Simulation summary

| Formula | Symmetry | System | Functional | Remark | Result | lab value |
|---|---|---|---|---|---|---|
| Hf₅P₈Sc₃ | R3̄m, No. 166 | - | PBEsol+SOC | - | density of states within about 0.4 eV of the Fermi level 0.357 states/eV per atom | - |
| Ag6Al | C2/m | (001) surface, 18.8 Å film | HSE | doubtful: it includes the strain energy of another functional's geometry | surface energy 1.0 J/m² | - |
| AuBa₂Cu | Amm2, No. 38 | neutral V_{Ba} (6-fold site), 24-site supercell | rev-vdW-DF2 | - | density of states within about 0.4 eV of the Fermi level 0.662 states/eV per atom | - |
| rhombohedral BaBiO₃ | - | - | HSE | - | calculated band gap 1.0 eV | - |
| Be2Zn2STe3 | P-4m2 | In substituting for Be, 1 in 8 | LDA | doubtful | net spin moment of the cell 0.108 μB; largest spin moment on one atom 0.026 μB | - |
| γ-MoNa₂O₄ | - | - | HSE | - | calculated widest gap near the Fermi level 5.833 eV; calculated gap between filled and empty levels 5.833 eV | MoNa2O4 (Fd-3m): optical gap 4.57 eV (absorption edge from [F(R)hv]^2 plot, UV-Vis diffuse reflectance) |
| β-SrCN2 | R-3m | - | HSE | - | calculated band gap 4.4 eV | - |
| CdPo | F-43m | neutral Cd interstitial, 32-atom cell | MS1 | - | calculated gap between filled and empty levels 0.091 eV | - |